We ran transition-state theory with Eckart tunneling on PBE0-D3(BJ)//ωB97X-D3(BJ) on gas-phase silyl group transfer between TiCl4 and SiH4 producing Ti(SiH3)Cl3 and HCl (remark: not checked against measurements) and found that its log10 of the rate constant in cm³ molecule⁻¹ s⁻¹ (100 °C, high-pressure limit) is -36.6, its log10 of the rate constant in cm³ molecule⁻¹ s⁻¹ (200 °C, high-pressure limit) is -31.5, its log10 of the rate constant in cm³ molecule⁻¹ s⁻¹ (300 °C, high-pressure limit) is -28.1 and its log10 of the rate constant in cm³ molecule⁻¹ s⁻¹ (400 °C, high-pressure limit) is -25.6.
We ran rev-vdW-DF2 on CH3NH2 adsorbed on Si/Ti-terminated C54-TiSi2(131) (axes a < b < c) (remark: this method missed its lab check on binding energies) and found that its harmonic free energy of adsorption at 10 Pa (200 °C) is -0.41 eV, its harmonic free energy of adsorption at 10 Pa (300 °C) is -0.17 eV and its harmonic free energy of adsorption at 10 Pa (400 °C) is 0.06 eV.
We ran ωB97M-V//ωB97X-D3(BJ) on the gas-phase dissociation TaO(OMe)3⁺ → TaO(OMe)2⁺ + OCH3 (remark: not checked against measurements) and found that its dissociation energy at 0 K is 2.90 eV.
We ran DFT-PBEsol on the α-Al2O3(0001)-supported Ni_5 cluster (bare support) (lowest form found, unreacted with the surface) (remark: the same calculation in r2SCAN+rVV10 missed its lab check; the flat form isn't level) and found that its binding energy per atom against isolated adatoms (positive if bound) is 1.69 eV, its energy to detach one atom as an isolated adatom is 2.16 eV, its energy per atom relative to the bulk metal is 1.79 eV, its binding energy per atom against free atoms (positive if bound) is 3.67 eV and its energy to split into adsorbed clusters of 3 and 2 atoms is 2.42 eV.
We ran DD-PBE0 on HSE06 geometries on N on O's site next to a vacancy of O in monoclinic ZrO2 (space group P21/c) (charge 0, spin 1/2, on the O site with 4 Zr at a mean 2.21 Å and the O site with 3 Zr at a mean 2.09 Å, about C1 symmetry, nucleus: Zr with 6 O at 2.04 to 2.27 Å, with the most spin) and found that its net spin on the atom (in its Voronoi cell) is 0.294 electrons.
We ran r²SCAN on r²SCAN+rVV10 geometries on intact adsorbed TaCl5 on a-SiO2 (4.1 Si-CH3/nm²) (coverage 0.69 per nm²) (remark: one small patch, and a learned potential made the glass) and found that its shift of the vacuum level by the adsorbate (relative to the adsorbate-free surface) is 0.53 eV.
When the CHCCHCHCHO* + O* → CHCCHCHCO* + OH* step on the (110) surface of Mo is calculated with rev-vdW-DF2 (remark: this method missed its lab check), the activation barrier from the separately adsorbed reactants is 1.42 eV.
We ran DFT (r2SCAN) on the (1 0 0) antiphase boundary with Al excess and displacement vector 1/2[1 -1 1] in CsCl-structured RuAl (remark: not checked against measurements) and found that its antiphase boundary energy (at the chemical potential of elemental Al) is -1.465 J/m².